crystal	case	method	remark	highest harmonic vibrational frequency of H [1/cm]	Bader charge on H [e]
one H atom captured in an O vacancy in a-InAlZnO_x (In:Al:Zn = 3:1:2)	charge +1, with H bonded to Zn at 1.61 Å, Al at 1.83 Å, and 2.40 Å from the nearest O	r2SCAN meta-GGA	a learned potential made the glass; this method's wavenumbers just missed their lab check	1725	-0.57
H_i defect in amorphous In-Sn oxide, cation ratio In:Sn = 1:1	charge -1, with H bonded to In at 1.77 Å, Sn at 1.97 Å, and 2.47 Å from the nearest O	r2SCAN meta-GGA	a learned potential made the glass; this method's wavenumbers just missed their lab check	1684	-0.42
H_i defect in amorphous Sn-Zn oxide, cation ratio Sn:Zn = 1:2	charge -1, with H bonded to Sn at 1.71 Å, Zn at 1.86 Å, and 2.40 Å from the nearest O	r2SCAN meta-GGA	a learned potential made the glass; this method's wavenumbers just missed their lab check	1966	-0.38